DFT results

Formula	System	Functional	Remark	log₁₀ of the upper-bound high-pressure-limit rate coefficient in s⁻¹ at 200 °C	log₁₀ of the upper-bound high-pressure-limit rate coefficient in s⁻¹ at 300 °C	log₁₀ of the upper-bound high-pressure-limit rate coefficient in s⁻¹ at 400 °C
gas-phase reaction SiH3F → SiH3 + F	-	a collision-limit estimate on ωB97M-V//PBE0-D3(BJ)	not checked against measurements	-52.0	-39.9	-31.4
gas-phase reaction Ge(OMe)2 → Ge(OMe) + OMe	-	a collision-limit estimate on r²SCAN-D4//PBE0-D3(BJ)	not checked against measurements	-22.0	-15.0	-10.0
gas-phase reaction LaCp3(NCMe) → LaCp3 + MeCN	NCMe: acetonitrile	a collision-limit estimate on PBE0-D3(BJ)	not checked against measurements	9.9	11.2	12.1
gas-phase reaction [Mg(NHMe)2]2 → 2 Mg(NHMe)2	-	a collision-limit estimate on r²SCAN-D4//PBE0-D3(BJ)	not checked against measurements	-8.8	-3.8	-0.4
gas-phase reaction Zn(iBu)2 → Zn(iBu) + iBu	-	a collision-limit estimate on ωB97M-V//PBE0-D3(BJ)	not checked against measurements	-11.5	-5.9	-1.9
gas-phase reaction SnMeF3 → SnF3 + Me	-	a collision-limit estimate on CCSD(T)//PBE0-D3(BJ)	not checked against measurements	-15.7	-9.8	-5.6
the gas-phase reaction Pb(OEt)2 → Pb(OEt) + OEt	-	a collision-limit estimate on PBE0-D3(BJ)	not checked against measurements	-8.5	-3.5	0.0
the gas-phase reaction SiH3(iPr-amd) → SiH3 + iPr-amd	iPr-amd: N,N'-diisopropylacetamidinato	a collision-limit estimate on r²SCAN-D4//PBE0-D3(BJ)	not checked against measurements	-18.7	-12.0	-7.3
gas-phase reaction CuCl(OH2) → CuCl + H2O	-	a collision-limit estimate on PBE0-D3(BJ)	not checked against measurements	4.1	6.2	7.7
gas-phase reaction W(OiPr)5 → W(OiPr)4 + OiPr	-	a collision-limit estimate on PBE0-D3(BJ)	not checked against measurements	-15.7	-9.5	-5.2
gas-phase reaction InH2F → InH2 + F	-	a collision-limit estimate on CCSD(T)//PBE0-D3(BJ)	not checked against measurements	-38.0	-28.5	-21.8
gas-phase reaction SbFCl2 → SbCl2 + F	-	a collision-limit estimate on r²SCAN-D4//PBE0-D3(BJ)	not checked against measurements	-33.1	-24.4	-18.3
the gas-phase reaction SiBr2 → SiBr + Br	-	a collision-limit estimate on ωB97M-V//PBE0-D3(BJ)	not checked against measurements	-23.7	-16.8	-12.0
the gas-phase reaction Rh(allyl)(CO)3 → Rh(allyl)(CO)2 + CO	-	a collision-limit estimate on ωB97M-V//PBE0-D3(BJ)	not checked against measurements; at the collision or kT/h limit	13.0	13.1	13.1
gas-phase reaction CrO2Cl2 → CrOCl2 + O	-	a collision-limit estimate on ωB97M(2)//PBE0-D3(BJ)	not checked against measurements; far from the other functionals	-37.2	-27.5	-20.7
the gas-phase reaction Zn(SiH3)Cl → ZnCl + SiH3	-	a collision-limit estimate on PBE0-D3(BJ)	not checked against measurements	-14.0	-8.5	-4.6
gas-phase reaction Cr(dmamp)3 → Cr(dmamp)2 + dmamp	dmamp: 1-dimethylamino-2-methyl-2-propoxo	a collision-limit estimate on ωB97M(2)//PBE0-D3(BJ)	not checked against measurements	-11.3	-5.4	-1.2
gas-phase reaction AsMe3 → AsMe2 + Me	-	a collision-limit estimate on PBE0-D3(BJ)	not checked against measurements	-10.6	-5.5	-1.9
the gas-phase reaction MoO2(NEtMe)2 → MoO2(NEtMe) + NEtMe	-	a collision-limit estimate on PBE0-D3(BJ)	not checked against measurements	-14.5	-8.4	-4.2
gas-phase reaction Al(NHtBu)3 → Al(NHtBu)2 + NHtBu	-	a collision-limit estimate on r²SCAN-D4//PBE0-D3(BJ)	not checked against measurements	-20.9	-13.5	-8.3
gas-phase reaction ZrCl(OH)3 → ZrCl(OH)2 + OH	-	a collision-limit estimate on r²SCAN-D4//PBE0-D3(BJ)	not checked against measurements	-39.1	-29.3	-22.5
gas-phase reaction Hf(OMe)3(OSiMe3) → Hf(OMe)3 + OSiMe3	-	a collision-limit estimate on r²SCAN-D4//PBE0-D3(BJ)	not checked against measurements	-38.6	-28.1	-20.7
gas-phase reaction WF5(NMe2) → WF5 + NMe2	-	a collision-limit estimate on PBE0-D3(BJ)	not checked against measurements	-11.9	-6.3	-2.4
gas-phase reaction Ir(hfac)(C2H4)2 → Ir(C2H4)2 + hfac	hfac: hexafluoroacetylacetonato	a collision-limit estimate on ωB97M(2)//PBE0-D3(BJ)	not checked against measurements	-24.6	-16.5	-10.8
the gas-phase reaction Al(iPr-amd)3 → Al(iPr-amd)2 + iPr-amd	iPr-amd: N,N'-diisopropylacetamidinato	a collision-limit estimate on r²SCAN-D4//PBE0-D3(BJ)	not checked against measurements	-25.4	-16.9	-11.0
the gas-phase reaction Ru(Me-amd)3 → Ru(Me-amd)2 + Me-amd	Me-amd: N,N'-dimethylacetamidinato	a collision-limit estimate on ωB97M-V//PBE0-D3(BJ)	not checked against measurements	-8.4	-3.2	0.4
gas-phase reaction SiH3(hfac) → SiH3 + hfac	hfac: hexafluoroacetylacetonato	a collision-limit estimate on r²SCAN-D4//PBE0-D3(BJ)	not checked against measurements	-22.3	-15.0	-9.9
the gas-phase reaction Hf(NMe2)(OMe)3 → Hf(OMe)3 + NMe2	-	a collision-limit estimate on CCSD(T)//PBE0-D3(BJ)	not checked against measurements	-21.3	-14.0	-8.8
gas-phase reaction SbMe2(SiH3) → SbMe2 + SiH3	-	a collision-limit estimate on CCSD(T)//PBE0-D3(BJ)	not checked against measurements	-8.6	-4.0	-0.8
gas-phase reaction WF(OH)5 → W(OH)5 + F	-	a collision-limit estimate on r²SCAN-D4//PBE0-D3(BJ)	not checked against measurements	-33.8	-24.8	-18.6
the gas-phase reaction Pb(OtBu)4 → Pb(OtBu)3 + OtBu	-	a collision-limit estimate on r²SCAN-D4//PBE0-D3(BJ)	not checked against measurements	2.4	5.7	8.0
gas-phase reaction WCl5I → WCl5 + I	-	a collision-limit estimate on ωB97M-V//PBE0-D3(BJ)	not checked against measurements; unsure, as CCSD(T) disagrees; spin-orbit coupling is treated only roughly; at the collision or kT/h limit	13.0	13.1	13.1